Relaxed structures from a DFT study of N on O's site next to interstitial H in Si2N2O (Cmc21)

They can include metastable forms and reference structures, such as a clean host or a free molecule. Learned potentials proposed many of the starting structures, and made any amorphous part.

A periodic cell (HN65O31Si64, charge -2), relaxed in DD-r2SCAN (31.1% exact exchange):
161
Lattice="-4.4162 -8.2106 -9.6588 4.4162 8.2106 -9.6588 13.2486 2.7369 0" pbc="T T T"
N 1.897 -0.666 -17.662
N 11.348 2.046 -17.653
N 6.38 2.061 -17.658
O 8.864 1.196 -17.194
O 13.233 3.908 -17.191
Si 1.544 0.838 -16.899
Si 7.306 0.82 -16.896
Si 10.395 0.826 -16.911
Si 11.69 3.557 -16.91
H 5.174 -0.334 -16.272
N 2.494 -2.049 -15.277
N 1.83 0.702 -15.234
N 7.083 0.717 -15.203
N 10.757 0.672 -15.241
N 2.443 3.414 -15.245
N 6.406 3.413 -15.246
N 11.331 3.41 -15.241
N 4.434 1.516 -14.798
O -0.007 -1.195 -14.714
O 8.852 -1.206 -14.67
O 8.856 4.356 -14.72
Si 1.558 -0.814 -14.512
Si 7.287 -0.821 -14.483
Si 10.394 -0.828 -14.478
Si 2.908 1.883 -14.508
Si 5.969 1.873 -14.511
Si 11.688 1.904 -14.482
Si 7.283 4.641 -14.493
Si 10.416 4.651 -14.485
N 2.476 -3.406 -12.845
N 6.338 -3.419 -12.814
N 1.93 -0.678 -12.841
N 6.915 -0.677 -12.806
N 10.801 -0.667 -12.821
N 2.443 2.071 -12.831
N 6.402 2.069 -12.827
N 11.308 2.07 -12.82
N 6.899 4.801 -12.831
N 10.777 4.806 -12.825
N 15.194 7.537 -12.827
O 0.011 -4.352 -12.318
O 4.414 -1.602 -12.284
O 8.852 1.12 -12.288
O 4.422 3.873 -12.308
O 13.234 3.859 -12.287
O 8.828 6.614 -12.318
Si -1.553 -4.65 -12.071
Si 1.578 -4.65 -12.081
Si 2.847 -1.906 -12.084
Si 5.985 -1.907 -12.079
Si 1.559 0.83 -12.09
Si 7.28 0.83 -12.078
Si 10.412 0.826 -12.061
Si 2.859 3.545 -12.09
Si 5.988 3.543 -12.093
Si 7.266 6.292 -12.076
Si 10.391 6.299 -12.062
Si 11.669 3.57 -12.045
N -1.923 -4.79 -10.409
N 1.944 -4.801 -10.419
N 6.886 -4.796 -10.409
N 2.454 -2.063 -10.421
N 6.362 -2.06 -10.408
N 1.936 0.672 -10.421
N 6.908 0.676 -10.405
N 10.781 0.686 -10.398
N 2.503 3.415 -10.412
N 6.347 3.404 -10.423
N 11.28 3.442 -10.389
N 6.883 6.151 -10.419
N 10.759 6.165 -10.41
N 11.326 8.89 -10.422
N 15.193 8.891 -10.414
O 13.269 7.067 -9.994
O 0.011 -6.605 -9.893
O 4.407 -3.854 -9.907
O -0.018 -1.111 -9.883
O 8.849 -1.136 -9.885
O 4.413 1.58 -9.887
O 8.815 4.327 -9.883
O 4.417 7.092 -9.936
Si -1.552 -6.292 -9.65
Si 2.84 -3.557 -9.66
Si 5.972 -3.556 -9.663
Si 1.55 -0.819 -9.664
Si 7.281 -0.824 -9.662
Si 2.849 1.908 -9.668
Si 5.979 1.909 -9.671
Si 7.251 4.645 -9.659
Si 5.979 7.397 -9.67
Si 11.713 7.378 -9.663
Si 14.815 7.383 -9.679
Si 16.107 10.127 -9.664
Si 1.583 -6.305 -9.65
Si 10.415 -0.814 -9.646
Si 11.665 1.951 -9.637
Si 10.371 4.698 -9.576
N -1.95 -6.142 -8.002
N 2.473 -3.415 -8
N 6.33 -3.427 -7.994
N 1.934 -0.683 -8
N 6.9 -0.69 -7.997
N 10.792 -0.664 -7.99
N 2.448 2.047 -8.008
N 6.335 2.039 -7.999
N 11.288 2.097 -7.981
N 6.743 4.779 -8.037
N 10.772 4.889 -7.951
N 11.422 7.539 -8.023
N 15.157 7.526 -8.004
O 8.72 6.286 -7.818
O 0.008 -4.333 -7.485
O 4.414 -1.598 -7.483
O 8.828 1.123 -7.48
O 4.364 3.821 -7.474
O 13.237 3.857 -7.467
Si 5.927 3.532 -7.253
Si 7.212 6.259 -7.308
Si -1.551 -4.657 -7.222
Si 1.567 -4.671 -7.224
Si 2.847 -1.922 -7.247
Si 5.976 -1.921 -7.247
Si 1.541 0.811 -7.246
Si 7.265 0.815 -7.25
Si 10.403 0.837 -7.241
Si 2.803 3.541 -7.249
Si 11.643 3.642 -7.244
Si 10.196 6.62 -7.151
N 2.491 -2.056 -5.581
N 6.364 -2.061 -5.588
N 1.938 0.672 -5.584
N 6.883 0.677 -5.588
N 10.763 0.687 -5.576
N 2.47 3.408 -5.581
N 6.338 3.418 -5.592
N 11.315 3.422 -5.57
N 10.78 6.153 -5.543
O 0.002 -1.14 -5.065
O 8.824 -1.112 -5.054
O 4.413 1.6 -5.059
O 8.832 4.327 -5.063
Si 7.273 4.662 -4.854
Si 1.565 -0.829 -4.831
Si 7.263 -0.817 -4.828
Si 10.398 -0.826 -4.832
Si 2.846 1.912 -4.832
Si 5.979 1.92 -4.833
Si 11.684 1.926 -4.837
Si 10.403 4.673 -4.84
N 1.936 -0.673 -3.168
N 6.883 -0.672 -3.171
N 2.477 2.064 -3.168
N 6.368 2.064 -3.177
N 11.321 2.061 -3.165
O 8.84 1.135 -2.664
O 13.246 3.878 -2.64
Si 1.563 0.826 -2.415
Si 7.276 0.822 -2.417
Si 10.406 0.82 -2.421
Si 11.677 3.564 -2.416
N 1.949 0.685 -0.758

A periodic cell (HN65O31Si64, charge -2), relaxed in r2SCAN:
161
Lattice="-4.4423 -8.2515 -9.7119 4.4423 8.2515 -9.7119 13.327 2.7505 0" pbc="T T T"
N 1.898 -0.671 -17.756
N 6.412 2.07 -17.752
N 11.423 2.054 -17.747
O 8.917 1.221 -17.294
O 13.311 3.946 -17.293
Si 1.55 0.844 -16.991
Si 7.353 0.827 -16.988
Si 10.455 0.832 -17.002
Si 11.76 3.577 -17.002
H 5.207 -0.329 -16.361
N 2.518 -2.056 -15.358
N 1.835 0.708 -15.315
N 7.13 0.723 -15.284
N 10.815 0.677 -15.322
N 2.467 3.432 -15.325
N 6.434 3.431 -15.326
N 11.406 3.428 -15.322
N 4.46 1.503 -14.886
O -0.006 -1.217 -14.803
O 8.904 -1.229 -14.761
O 8.908 4.359 -14.81
Si 1.567 -0.818 -14.591
Si 7.332 -0.826 -14.561
Si 10.453 -0.834 -14.556
Si 2.93 1.89 -14.587
Si 5.999 1.879 -14.589
Si 11.76 1.911 -14.561
Si 7.327 4.662 -14.572
Si 10.475 4.672 -14.563
N 2.499 -3.424 -12.913
N 6.368 -3.438 -12.881
N 1.935 -0.682 -12.909
N 6.966 -0.682 -12.872
N 10.856 -0.672 -12.888
N 2.466 2.079 -12.898
N 6.43 2.076 -12.894
N 11.384 2.078 -12.887
N 6.947 4.822 -12.898
N 10.832 4.828 -12.892
N 15.277 7.572 -12.894
O 0.011 -4.355 -12.395
O 4.441 -1.591 -12.36
O 8.905 1.146 -12.364
O 4.449 3.911 -12.384
O 13.312 3.896 -12.364
O 8.88 6.665 -12.393
Si 1.567 0.837 -12.155
Si 2.878 3.565 -12.155
Si 6.021 3.561 -12.158
Si -1.56 -4.671 -12.136
Si 1.586 -4.67 -12.147
Si 2.866 -1.913 -12.15
Si 6.019 -1.915 -12.144
Si 7.325 0.837 -12.142
Si 10.471 0.832 -12.126
Si 11.74 3.589 -12.11
Si 7.31 6.325 -12.141
Si 10.451 6.332 -12.127
N -1.926 -4.812 -10.463
N 1.947 -4.822 -10.474
N 6.935 -4.817 -10.463
N 2.477 -2.07 -10.476
N 6.392 -2.068 -10.462
N 1.939 0.678 -10.475
N 6.957 0.681 -10.458
N 10.837 0.691 -10.453
N 2.526 3.435 -10.465
N 6.377 3.423 -10.477
N 6.929 6.182 -10.473
N 10.816 6.198 -10.464
N 11.401 8.936 -10.477
N 15.274 8.938 -10.468
N 11.354 3.461 -10.443
O 13.348 7.085 -10.059
O 0.012 -6.656 -9.955
O 4.433 -3.891 -9.97
O 4.439 1.57 -9.951
O 4.442 7.11 -10
O 8.901 -1.16 -9.948
O -0.018 -1.135 -9.946
O 8.868 4.333 -9.946
Si -1.56 -6.325 -9.702
Si 1.591 -6.338 -9.702
Si 2.858 -3.576 -9.712
Si 6.005 -3.575 -9.714
Si 1.558 -0.824 -9.716
Si 7.326 -0.83 -9.713
Si 10.475 -0.82 -9.698
Si 2.867 1.916 -9.72
Si 6.012 1.917 -9.722
Si 11.736 1.959 -9.689
Si 7.296 4.666 -9.711
Si 6.011 7.432 -9.722
Si 11.785 7.413 -9.715
Si 14.9 7.418 -9.731
Si 16.203 10.176 -9.716
Si 10.431 4.719 -9.627
N 6.791 4.8 -8.077
N 11.498 7.575 -8.064
N -1.955 -6.175 -8.043
N 2.495 -3.434 -8.041
N 6.359 -3.447 -8.034
N 1.938 -0.688 -8.041
N 6.949 -0.696 -8.037
N 10.848 -0.669 -8.031
N 6.363 2.046 -8.039
N 2.472 2.055 -8.048
N 11.363 2.105 -8.022
N 10.828 4.913 -7.991
N 15.238 7.561 -8.045
O 8.771 6.332 -7.878
O 0.008 -4.34 -7.536
O 4.44 -1.588 -7.532
O 8.88 1.146 -7.53
O 4.389 3.86 -7.523
O 13.316 3.894 -7.517
Si -1.559 -4.679 -7.26
Si 1.575 -4.693 -7.262
Si 2.866 -1.929 -7.286
Si 6.01 -1.929 -7.285
Si 1.549 0.817 -7.285
Si 7.31 0.82 -7.288
Si 10.463 0.843 -7.28
Si 2.821 3.561 -7.288
Si 5.96 3.551 -7.292
Si 11.713 3.662 -7.283
Si 7.256 6.293 -7.348
Si 10.254 6.661 -7.189
N 2.513 -2.065 -5.608
N 6.393 -2.07 -5.615
N 1.941 0.677 -5.611
N 6.932 0.683 -5.615
N 10.819 0.692 -5.603
N 2.492 3.426 -5.608
N 6.368 3.438 -5.619
N 11.39 3.441 -5.597
N 10.838 6.186 -5.569
O 0.002 -1.164 -5.102
O 8.877 -1.136 -5.091
O 4.44 1.591 -5.096
O 8.885 4.332 -5.101
Si 1.572 -0.835 -4.857
Si 7.308 -0.824 -4.854
Si 10.458 -0.832 -4.858
Si 2.865 1.92 -4.858
Si 6.013 1.928 -4.859
Si 11.755 1.934 -4.862
Si 7.319 4.684 -4.881
Si 10.463 4.695 -4.865
N 1.94 -0.678 -3.183
N 6.932 -0.677 -3.185
N 2.5 2.072 -3.182
N 6.397 2.072 -3.191
N 11.396 2.069 -3.18
O 8.893 1.158 -2.688
O 13.325 3.915 -2.663
Si 1.571 0.832 -2.428
Si 7.321 0.828 -2.43
Si 10.465 0.826 -2.433
Si 11.748 3.584 -2.428
N 1.953 0.69 -0.76

A periodic cell (HN65O31Si64, charge +1, net moment 1 μB), relaxed in HSEsol:
161
Lattice="-4.4282 -8.2274 -9.672 4.4282 8.2274 -9.672 13.2845 2.7425 0" pbc="T T T"
N 1.931 -0.682 -17.679
N 6.365 2.059 -17.676
N 11.349 2.063 -17.677
O 8.864 1.149 -17.187
O 13.272 3.899 -17.174
Si 1.546 0.822 -16.951
Si 7.306 0.82 -16.954
Si 10.429 0.823 -16.929
Si 11.705 3.57 -16.928
N 2.489 -2.057 -15.255
N 1.908 0.672 -15.27
N 6.951 0.672 -15.271
N 10.785 0.677 -15.259
N 2.515 3.427 -15.257
N 6.34 3.426 -15.258
N 11.332 3.42 -15.261
O -0.018 -1.151 -14.751
O 8.839 4.333 -14.755
O 8.87 -1.165 -14.742
Si 1.541 -0.845 -14.506
Si 7.312 -0.847 -14.506
Si 10.437 -0.832 -14.506
N 4.428 1.379 -14.491
Si 2.743 1.931 -14.497
Si 6.114 1.929 -14.498
Si 11.699 1.918 -14.509
Si 7.281 4.676 -14.506
Si 10.41 4.659 -14.509
H 4.428 0.412 -14.141
N 2.492 -3.418 -12.839
N 6.362 -3.416 -12.841
N 1.943 -0.67 -12.847
N 6.904 -0.669 -12.849
N 10.807 -0.682 -12.84
N 2.428 2.081 -12.834
N 6.427 2.08 -12.834
N 11.337 2.064 -12.842
N 6.904 4.815 -12.841
N 10.78 4.804 -12.842
N 15.238 7.559 -12.842
O 4.424 -1.566 -12.359
O 0.005 -4.339 -12.331
O 8.867 1.13 -12.332
O 4.428 3.827 -12.347
O 13.267 3.883 -12.335
O 8.853 6.633 -12.338
Si -1.559 -4.664 -12.087
Si 1.569 -4.661 -12.089
Si 2.861 -1.917 -12.089
Si 5.988 -1.916 -12.089
Si 1.534 0.809 -12.067
Si 7.315 0.806 -12.066
Si 10.437 0.817 -12.086
Si 2.855 3.585 -12.075
Si 6 3.584 -12.073
Si 11.697 3.567 -12.089
Si 7.289 6.322 -12.087
Si 10.418 6.311 -12.092
N -1.939 -4.809 -10.42
N 1.939 -4.807 -10.42
N 6.916 -4.804 -10.423
N 2.492 -2.061 -10.423
N 6.359 -2.06 -10.425
N 1.939 0.678 -10.418
N 6.914 0.676 -10.416
N 10.801 0.674 -10.42
N 2.49 3.424 -10.417
N 6.365 3.423 -10.415
N 11.339 3.418 -10.422
N 6.916 6.162 -10.422
N 10.792 6.16 -10.426
N 11.347 8.904 -10.424
N 15.222 8.907 -10.421
O 0 -6.635 -9.911
O 4.426 -3.887 -9.925
O 0.001 -1.142 -9.923
O 8.853 -1.145 -9.92
O 4.427 1.597 -9.929
O 8.854 4.337 -9.918
O 4.425 7.079 -9.922
O 13.285 7.077 -9.918
Si -1.566 -6.315 -9.676
Si 1.566 -6.314 -9.678
Si 2.863 -3.569 -9.675
Si 5.991 -3.568 -9.673
Si 1.565 -0.829 -9.665
Si 7.288 -0.832 -9.663
Si 10.42 -0.829 -9.674
Si 2.864 1.917 -9.666
Si 5.991 1.916 -9.664
Si 11.719 1.916 -9.671
Si 7.293 4.662 -9.666
Si 10.419 4.657 -9.672
Si 5.989 7.399 -9.677
Si 11.718 7.395 -9.68
Si 14.847 7.405 -9.666
Si 16.146 10.146 -9.673
N -1.938 -6.169 -8.002
N 2.491 -3.42 -8.005
N 6.357 -3.42 -8.006
N 1.935 -0.678 -8.002
N 6.917 -0.681 -8
N 10.79 -0.681 -8.003
N 2.492 2.063 -8.003
N 6.366 2.061 -8.001
N 11.349 2.064 -8.005
N 6.921 4.806 -8
N 10.79 4.806 -8.005
N 11.346 7.544 -8.01
N 15.225 7.546 -8.003
O -0.001 -4.35 -7.5
O 4.425 -1.592 -7.493
O 8.857 1.145 -7.503
O 4.432 3.89 -7.505
O 13.284 3.893 -7.499
O 8.853 6.647 -7.484
Si -1.569 -4.658 -7.27
Si 1.567 -4.658 -7.271
Si 2.86 -1.912 -7.253
Si 5.99 -1.916 -7.251
Si 1.564 0.829 -7.251
Si 7.292 0.824 -7.251
Si 10.421 0.83 -7.257
Si 2.868 3.567 -7.253
Si 5.995 3.567 -7.251
Si 11.719 3.57 -7.255
Si 7.287 6.31 -7.255
Si 10.42 6.309 -7.258
N 2.477 -2.061 -5.588
N 6.365 -2.066 -5.585
N 1.939 0.682 -5.586
N 6.928 0.676 -5.583
N 10.797 0.683 -5.59
N 2.503 3.42 -5.586
N 6.367 3.421 -5.584
N 11.344 3.427 -5.588
N 10.789 6.172 -5.586
O 8.867 -1.161 -5.077
O -0.004 -1.142 -5.08
O 4.434 1.589 -5.08
O 8.854 4.349 -5.085
Si 1.56 -0.818 -4.834
Si 7.296 -0.831 -4.835
Si 10.425 -0.809 -4.835
Si 2.87 1.914 -4.834
Si 5.999 1.913 -4.834
Si 11.718 1.925 -4.835
Si 7.289 4.657 -4.835
Si 10.419 4.66 -4.837
N 1.933 -0.676 -3.167
N 6.921 -0.683 -3.169
N 2.494 2.062 -3.167
N 6.372 2.064 -3.168
N 11.343 2.071 -3.169
O 8.857 1.14 -2.667
O 13.282 3.898 -2.664
Si 1.563 0.831 -2.418
Si 7.291 0.823 -2.42
Si 10.422 0.837 -2.414
Si 11.718 3.574 -2.416
N 1.935 0.678 -0.75

A periodic cell (HN65O31Si64), relaxed in HSEsol:
161
Lattice="-4.4282 -8.2274 -9.672 4.4282 8.2274 -9.672 13.2845 2.7425 0" pbc="T T T"
N 1.93 -0.678 -17.677
N 6.379 2.06 -17.672
N 11.349 2.06 -17.677
O 8.87 1.139 -17.215
O 13.265 3.896 -17.201
Si 1.538 0.826 -16.931
Si 7.313 0.822 -16.934
Si 10.428 0.819 -16.933
Si 11.706 3.568 -16.93
N 2.479 -2.056 -15.257
H 4.428 0.497 -15.284
N 1.864 0.678 -15.257
N 6.993 0.677 -15.258
N 10.773 0.676 -15.26
N 11.342 3.419 -15.26
N 2.494 3.424 -15.248
N 6.364 3.424 -15.249
N 4.429 1.419 -14.863
O 8.855 4.344 -14.752
O -0.026 -1.184 -14.742
O 8.874 -1.196 -14.735
Si 1.532 -0.833 -14.504
Si 7.317 -0.834 -14.504
Si 10.432 -0.835 -14.506
Si 2.832 1.899 -14.518
Si 6.025 1.899 -14.519
Si 11.699 1.911 -14.507
Si 7.289 4.664 -14.505
Si 10.421 4.66 -14.508
N 2.487 -3.419 -12.84
N 6.365 -3.417 -12.841
N 1.929 -0.679 -12.842
N 6.917 -0.678 -12.844
N 10.808 -0.678 -12.84
N 2.467 2.07 -12.846
N 6.389 2.071 -12.846
N 11.332 2.066 -12.841
N 6.915 4.813 -12.839
N 10.793 4.808 -12.841
N 15.228 7.554 -12.839
O 0.004 -4.345 -12.329
O 4.424 -1.593 -12.334
O 8.86 1.132 -12.329
O 4.428 3.868 -12.348
O 13.276 3.882 -12.328
O 8.855 6.634 -12.331
Si -1.562 -4.661 -12.086
Si 1.569 -4.661 -12.087
Si 2.857 -1.914 -12.089
Si 5.991 -1.912 -12.09
Si 1.559 0.827 -12.09
Si 7.292 0.826 -12.09
Si 10.425 0.82 -12.085
Si 2.859 3.565 -12.095
Si 5.998 3.566 -12.095
Si 11.71 3.567 -12.089
Si 7.289 6.315 -12.089
Si 10.421 6.312 -12.09
N -1.939 -4.809 -10.42
N 1.94 -4.809 -10.42
N 6.911 -4.804 -10.422
N 2.483 -2.064 -10.422
N 6.366 -2.062 -10.424
N 1.939 0.679 -10.424
N 6.916 0.678 -10.423
N 10.798 0.675 -10.419
N 2.493 3.421 -10.426
N 6.364 3.423 -10.424
N 11.338 3.419 -10.421
N 6.915 6.166 -10.422
N 10.797 6.163 -10.424
N 11.344 8.904 -10.423
N 15.225 8.906 -10.422
O 0 -6.631 -9.9
O 4.423 -3.883 -9.92
O -0.003 -1.14 -9.916
O 8.857 -1.145 -9.91
O 4.429 1.595 -9.913
O 8.853 4.344 -9.919
O 4.426 7.087 -9.923
O 13.288 7.081 -9.915
Si -1.567 -6.312 -9.665
Si 1.568 -6.312 -9.666
Si 2.857 -3.567 -9.668
Si 5.988 -3.565 -9.673
Si 1.563 -0.824 -9.671
Si 7.29 -0.826 -9.671
Si 10.424 -0.829 -9.665
Si 2.863 1.916 -9.674
Si 5.995 1.917 -9.673
Si 11.716 1.917 -9.669
Si 7.287 4.661 -9.674
Si 10.419 4.66 -9.673
Si 5.991 7.404 -9.674
Si 11.721 7.4 -9.674
Si 14.855 7.4 -9.674
Si 16.146 10.147 -9.673
N -1.951 -6.167 -7.999
N 2.485 -3.423 -8.001
N 6.351 -3.422 -8.004
N 1.934 -0.678 -8.004
N 6.913 -0.68 -8.005
N 10.801 -0.683 -7.999
N 2.489 2.062 -8.006
N 6.375 2.064 -8.007
N 11.344 2.065 -8.003
N 6.923 4.808 -8.004
N 10.786 4.807 -8.004
N 11.346 7.547 -8.007
N 15.234 7.544 -8.008
O 0.001 -4.347 -7.503
O 4.422 -1.592 -7.494
O 8.859 1.138 -7.5
O 4.436 3.884 -7.506
O 13.281 3.892 -7.496
O 8.853 6.655 -7.469
Si 2.856 -1.917 -7.252
Si 5.988 -1.915 -7.253
Si 1.563 0.827 -7.254
Si 7.293 0.823 -7.255
Si 10.425 0.822 -7.252
Si 2.871 3.564 -7.256
Si 6.001 3.567 -7.255
Si 11.715 3.57 -7.253
Si 7.281 6.314 -7.253
Si 10.424 6.312 -7.253
Si -1.562 -4.667 -7.245
Si 1.564 -4.666 -7.246
N 2.484 -2.061 -5.585
N 6.369 -2.064 -5.588
N 1.94 0.682 -5.587
N 6.92 0.679 -5.588
N 10.796 0.682 -5.584
N 2.508 3.422 -5.588
N 6.37 3.423 -5.587
N 11.34 3.426 -5.586
N 10.797 6.173 -5.585
O -0.003 -1.136 -5.079
O 8.858 -1.145 -5.077
O 4.433 1.592 -5.076
O 8.853 4.356 -5.083
Si 1.564 -0.821 -4.835
Si 7.291 -0.826 -4.836
Si 10.423 -0.822 -4.832
Si 2.868 1.916 -4.835
Si 5.999 1.917 -4.835
Si 11.715 1.922 -4.834
Si 7.286 4.665 -4.835
Si 10.421 4.666 -4.835
N 1.938 -0.675 -3.168
N 6.916 -0.678 -3.169
N 2.49 2.065 -3.169
N 6.373 2.065 -3.169
N 11.343 2.069 -3.168
O 8.857 1.145 -2.659
O 13.283 3.892 -2.657
Si 1.565 0.83 -2.417
Si 7.291 0.825 -2.417
Si 10.424 0.828 -2.416
Si 11.716 3.573 -2.416
N 1.941 0.68 -0.751

A periodic cell (HN65O31Si64, charge -2), relaxed in HSEsol:
161
Lattice="-4.4282 -8.2274 -9.672 4.4282 8.2274 -9.672 13.2845 2.7425 0" pbc="T T T"
N 1.903 -0.666 -17.684
N 6.395 2.063 -17.68
N 11.376 2.051 -17.676
O 8.884 1.202 -17.219
O 13.268 3.918 -17.219
Si 1.546 0.841 -16.922
Si 7.323 0.818 -16.918
Si 10.419 0.828 -16.933
Si 11.722 3.565 -16.933
H 5.197 -0.328 -16.289
N 2.503 -2.052 -15.297
N 1.833 0.704 -15.252
N 10.786 0.674 -15.261
N 2.449 3.419 -15.263
N 6.424 3.417 -15.265
N 11.363 3.416 -15.261
N 7.103 0.718 -15.221
N 4.446 1.513 -14.836
O -0.007 -1.202 -14.736
O 8.876 -1.214 -14.692
O 8.88 4.362 -14.743
Si 1.562 -0.816 -14.532
Si 7.307 -0.824 -14.501
Si 10.421 -0.829 -14.497
Si 2.918 1.886 -14.53
Si 5.983 1.874 -14.532
Si 11.721 1.907 -14.501
Si 7.303 4.65 -14.512
Si 10.444 4.66 -14.505
N 2.482 -3.412 -12.862
N 1.936 -0.679 -12.858
N 6.354 -3.427 -12.829
N 6.934 -0.679 -12.822
N 10.83 -0.666 -12.837
N 2.454 2.074 -12.849
N 6.414 2.072 -12.845
N 11.338 2.077 -12.835
N 6.918 4.811 -12.847
N 10.807 4.817 -12.842
N 15.235 7.552 -12.843
O 0.011 -4.358 -12.337
O 4.426 -1.602 -12.302
O 8.875 1.128 -12.308
O 4.435 3.887 -12.328
O 13.271 3.871 -12.306
O 8.852 6.631 -12.338
Si -1.557 -4.658 -12.087
Si 1.582 -4.658 -12.097
Si 2.855 -1.909 -12.1
Si 6 -1.911 -12.094
Si 1.564 0.832 -12.107
Si 7.299 0.832 -12.094
Si 10.438 0.83 -12.076
Si 2.869 3.552 -12.106
Si 6.003 3.55 -12.11
Si 11.702 3.579 -12.06
Si 7.287 6.306 -12.092
Si 10.419 6.313 -12.079
N -1.929 -4.8 -10.422
N 1.949 -4.812 -10.432
N 6.905 -4.806 -10.421
N 2.459 -2.069 -10.434
N 6.379 -2.065 -10.421
N 1.943 0.672 -10.435
N 6.927 0.677 -10.418
N 10.81 0.689 -10.411
N 2.511 3.421 -10.425
N 6.365 3.412 -10.437
N 11.31 3.451 -10.4
N 6.902 6.163 -10.432
N 10.789 6.177 -10.423
N 11.356 8.907 -10.436
N 15.235 8.909 -10.427
O 4.429 7.104 -9.951
O 13.307 7.078 -10.02
O 0.011 -6.621 -9.911
O 4.419 -3.865 -9.923
O -0.019 -1.116 -9.898
O 8.873 -1.141 -9.9
O 4.426 1.581 -9.903
O 8.84 4.332 -9.9
Si -1.556 -6.304 -9.663
Si 1.585 -6.32 -9.663
Si 2.847 -3.566 -9.672
Si 5.987 -3.564 -9.675
Si 1.553 -0.821 -9.677
Si 7.301 -0.826 -9.675
Si 10.442 -0.815 -9.658
Si 2.858 1.911 -9.681
Si 5.995 1.914 -9.684
Si 7.274 4.655 -9.671
Si 5.994 7.412 -9.682
Si 11.749 7.392 -9.679
Si 14.854 7.397 -9.693
Si 16.151 10.147 -9.676
Si 11.696 1.956 -9.649
Si 10.398 4.709 -9.586
N -1.956 -6.153 -8.012
N 2.478 -3.424 -8.009
N 6.347 -3.434 -8.003
N 1.938 -0.685 -8.01
N 6.917 -0.691 -8.007
N 10.823 -0.664 -7.999
N 6.353 2.045 -8.008
N 2.454 2.051 -8.018
N 11.316 2.105 -7.99
N 6.763 4.791 -8.046
N 10.799 4.907 -7.957
N 11.46 7.549 -8.035
N 15.196 7.541 -8.015
O 8.747 6.301 -7.839
O 0.008 -4.338 -7.499
O 4.425 -1.599 -7.496
O 8.852 1.127 -7.493
O 4.375 3.833 -7.488
O 13.272 3.868 -7.48
Si 2.855 -1.926 -7.257
Si 5.991 -1.924 -7.257
Si 1.544 0.813 -7.255
Si 7.285 0.817 -7.259
Si 2.811 3.549 -7.259
Si 5.942 3.541 -7.263
Si 11.674 3.652 -7.252
Si 7.236 6.275 -7.317
Si -1.554 -4.666 -7.23
Si 1.569 -4.683 -7.232
Si 10.43 0.84 -7.25
Si 10.229 6.63 -7.163
N 2.497 -2.062 -5.587
N 6.381 -2.066 -5.595
N 1.942 0.673 -5.59
N 6.901 0.679 -5.595
N 10.793 0.687 -5.582
N 2.477 3.415 -5.587
N 6.355 3.426 -5.599
N 11.345 3.427 -5.576
N 10.813 6.162 -5.55
O 0.002 -1.146 -5.074
O 8.847 -1.117 -5.064
O 4.425 1.601 -5.069
O 8.856 4.332 -5.072
Si 7.294 4.671 -4.861
Si 1.569 -0.831 -4.837
Si 7.283 -0.819 -4.835
Si 10.425 -0.829 -4.838
Si 2.854 1.916 -4.838
Si 5.994 1.924 -4.84
Si 11.717 1.929 -4.842
Si 10.43 4.68 -4.844
N 1.942 -0.673 -3.172
N 6.901 -0.672 -3.174
N 2.483 2.069 -3.172
N 6.385 2.069 -3.18
N 11.352 2.064 -3.168
O 8.864 1.14 -2.671
O 13.282 3.889 -2.646
Si 1.566 0.828 -2.418
Si 7.297 0.825 -2.421
Si 10.433 0.822 -2.423
Si 11.709 3.571 -2.418
N 1.954 0.686 -0.758
